Calculated properties

PBEsol + transition-state theory with r²SCAN vibrations gives Al2Lu (Fd-3m) (stoichiometric crystal) (remark: the same calculation in r2SCAN missed its lab check on diffusion in compounds; a lower path may exist) an Arrhenius activation energy of the Lu net-transport diffusion coefficient (not the tracer one) at 300 °C of 2.89 eV, a base-10 logarithm of the net-transport diffusion coefficient of lutetium, as distinct from its tracer value, in cm²/s at 100 °C of -41.0, a base-10 logarithm of the net-transport diffusion coefficient of lutetium, as distinct from its tracer value, in cm²/s at 300 °C of -27.4 and a base-10 logarithm of the net-transport diffusion coefficient of lutetium, as distinct from its tracer value, in cm²/s at 400 °C of -23.6.